DFT results

According to WC, TiSi [No. 65] (+1% (001) biaxial strain) has a mean density of states in a window of roughly ±0.2 eV centred on E<sub>F</sub> of 0.584 states/eV per atom. At the PBEsol level, CuPt-ordered InSb<sub>0.5</sub>As<sub>0.5</sub> [No. 160] (remark: doubtful) shows a mean density of states in a window of roughly ±0.2 eV centred on E<sub>F</sub> of 0.036 states/eV per atom. According to LDA, antiperovskite AlSc<sub>3</sub>C [No. 221] (remark: doubtful) has a mean density of states in a window of roughly ±0.2 eV centred on E<sub>F</sub> of 0.236 states/eV per atom. At the PBE level, hcp Zn [P63/mmc] shows a mean density of states in a window of roughly ±0.2 eV centred on E<sub>F</sub> of 0.194 states/eV per atom and a mean Fermi speed of 14.64 10⁵ m/s. At the PBEsol level, ordered Ta<sub>0.5</sub>Nb<sub>0.5</sub>NiSi<sub>2</sub> [No. 47] (at p = 2.5 GPa) shows a mean density of states in a window of roughly ±0.2 eV centred on E<sub>F</sub> of 0.303 states/eV per atom. According to PBE, beta-AlNi (-1.6% (111) biaxial strain) has a mean density of states in a window of roughly ±0.2 eV centred on E<sub>F</sub> of 0.406 states/eV per atom, a mean Fermi speed of 7.367 10⁵ m/s, an E(ε) − E(0) of 7.051 meV per atom and a mean in-plane stress (negative in compression) of -6.003 GPa. At the r²SCAN level, hcp Ti shows a mean density of states in a window of roughly ±0.2 eV centred on E<sub>F</sub> of 0.865 states/eV per atom and a mean Fermi speed of 3.258 10⁵ m/s. According to PBEsol, CuPTe₂ [#166] has a mean density of states in a window of roughly ±0.2 eV centred on E<sub>F</sub> of 0.363 states/eV per atom. At the PBEsol level, Ti2PdPt [Pmm2] shows a mean density of states in a window of roughly ±0.2 eV centred on E<sub>F</sub> of 1.085 states/eV per atom and a mean Fermi speed of 3.157 10⁵ m/s. According to PBEsol, PtAgW<sub>2</sub> [No. 25] (fixed W<sub>2</sub>CoPt cell) has a mean density of states in a window of roughly ±0.2 eV centred on E<sub>F</sub> of 0.460 states/eV per atom and a mean Fermi speed of 4.300 10⁵ m/s. According to PBE+D4, Al<sub>3</sub>Mg [No. 65] (biaxially strained by +3% in the (001) plane, cell otherwise fixed) has a mean density of states in a window of roughly ±0.2 eV centred on E<sub>F</sub> of 0.390 states/eV per atom and a mean in-plane stress (negative in compression) of 4.154 GPa. According to PBEsol, Mo<sub>4</sub>W<sub>2</sub>TaTi [No. 123] (+1.5% (001) biaxial strain) has a mean density of states in a window of roughly ±0.2 eV centred on E<sub>F</sub> of 0.588 states/eV per atom, an E(ε) − E(0) of 10.18 meV per atom and a mean in-plane stress (negative in compression) of 7.238 GPa. At the WC level, Ru4HgPb [P-6m2] shows a mean density of states in a window of roughly ±0.2 eV centred on E<sub>F</sub> of 1.259 states/eV per atom, a spin polarization near the Fermi level of -14.57 % and a highest spin moment of any atom of 0.799 μB. According to r²SCAN, Ru [No. 225] has a mean density of states in a window of roughly ±0.2 eV centred on E<sub>F</sub> of 1.038 states/eV per atom and a mean Fermi speed of 7.068 10⁵ m/s. At the r²SCAN level, RuCuAl [I4mm] shows a mean density of states in a window of roughly ±0.2 eV centred on E<sub>F</sub> of 0.939 states/eV per atom and a mean Fermi speed of 3.070 10⁵ m/s. According to rVV10, a sheet of W<sub>2</sub>SnS<sub>3</sub>Se<sub>3</sub> has a mean density of states in a window of roughly ±0.2 eV centred on E<sub>F</sub> of 0.529 states/eV per atom. According to PBE, MoHfN<sub>2</sub> [No. 187] (-1% (0001) biaxial strain) has a mean density of states in a window of roughly ±0.2 eV centred on E<sub>F</sub> of 0.617 states/eV per atom, an E(ε) − E(0) of 3.366 meV per atom and a mean in-plane stress (negative in compression) of -4.901 GPa. According to PBE, NaCl-type YSb (at p = 3 GPa) has a mean density of states in a window of roughly ±0.2 eV centred on E<sub>F</sub> of 0.144 states/eV per atom. At the PBE level, LaYTi2O6 [P-3m1] (remark: doubtful) shows a mean density of states in a window of roughly ±0.2 eV centred on E<sub>F</sub> of 0.493 states/eV per atom and a spin polarization near the Fermi level of 37.42 %. At the vdW-DF-C09 level, WSnS3Se [P3m1] (+2% biaxial strain in the (0001) plane, other dimensions held) shows a mean density of states in a window of roughly ±0.2 eV centred on E<sub>F</sub> of 0.264 states/eV per atom. At the PBE level, In<sub>2</sub>PdPt [No. 12] (fixed PtPdCd<sub>2</sub> cell) shows a mean density of states in a window of roughly ±0.2 eV centred on E<sub>F</sub> of 0.307 states/eV per atom and a mean Fermi speed of 9.149 10⁵ m/s. According to LDA, ordered Ge<sub>0.75</sub>Sn<sub>0.25</sub> [No. 115] (remark: doubtful) has a mean density of states in a window of roughly ±0.2 eV centred on E<sub>F</sub> of 0.050 states/eV per atom. At the TPSS level, cubic ReO<sub>3</sub> (+0.5% (110) biaxial strain) (remark: doubtful) shows a mean density of states in a window of roughly ±0.2 eV centred on E<sub>F</sub> of 0.228 states/eV per atom. At the WC level, SiGe [P63/mmc] shows a mean density of states in a window of roughly ±0.2 eV centred on E<sub>F</sub> of 0.365 states/eV per atom, a mean Fermi speed of 11.18 10⁵ m/s and a total-energy difference E − E_P3m1 of 265.4 meV per atom. According to r²SCAN, TaNbN2 [P-6m2] has a mean density of states in a window of roughly ±0.2 eV centred on E<sub>F</sub> of 0.167 states/eV per atom and a mean Fermi speed of 4.627 10⁵ m/s. At the PBEsol level, PbGaTi<sub>6</sub> [No. 187] (+3% strain along [11-20], no Poisson relaxation) (remark: doubtful) shows a mean density of states in a window of roughly ±0.2 eV centred on E<sub>F</sub> of 0.968 states/eV per atom. According to r²SCAN, ZrMoC2 [P4/mmm] (+2.25% uniaxial strain along [001]) has a mean density of states in a window of roughly ±0.2 eV centred on E<sub>F</sub> of 0.405 states/eV per atom and a mean Fermi speed of 6.535 10⁵ m/s. At the PBE level, NiTiSi<sub>2</sub> [No. 123] (+2% (001) biaxial strain) shows a mean density of states in a window of roughly ±0.2 eV centred on E<sub>F</sub> of 0.475 states/eV per atom, a mean Fermi speed of 4.256 10⁵ m/s, an E(ε) − E(0) of 8.052 meV per atom and a mean in-plane stress (negative in compression) of 4.920 GPa. According to r²SCAN, D022 Al<sub>3</sub>Ti [No. 139] has a mean density of states in a window of roughly ±0.2 eV centred on E<sub>F</sub> of 0.408 states/eV per atom and a mean Fermi speed of 4.961 10⁵ m/s. At the r²SCAN level, TiHfN [No. 31] (ε_[010] = -0.8%, uniaxial) shows a mean density of states in a window of roughly ±0.2 eV centred on E<sub>F</sub> of 0.433 states/eV per atom, an E(ε) − E(0) of 0.315 meV per atom and a uniaxial stress (+ tensile, − compressive) of -1.081 GPa. According to PBE, cubic VSrO<sub>3</sub> (-0.5% (111) biaxial strain) has a mean density of states in a window of roughly ±0.2 eV centred on E<sub>F</sub> of 0.306 states/eV per atom and a highest spin moment of any atom of 0.001 μB. At the RPBE level, AlSb [No. 123] shows a mean density of states in a window of roughly ±0.2 eV centred on E<sub>F</sub> of 0.551 states/eV per atom and a mean Fermi speed of 12.49 10⁵ m/s.